DFT results

DFT-PBE predicts that KNbO3 (P4mm) has a cell length a of 3.994 angstrom, a c of 4.202 angstrom, a mass per unit volume of 4.458 g/cc, an average nearest-neighbor distance ⟨dNN⟩ of 2.099 angstrom and a mean separation ⟨d⟩ between potassium and its 12 closest neighbors of 2.877 angstrom. When it is measured, a = 3.997, c = 4.064 Å (tetragonal, phase above 224 C). When KNbO3 (orthorhombic, Amm2) is measured, the density is 4.617 g/cm³.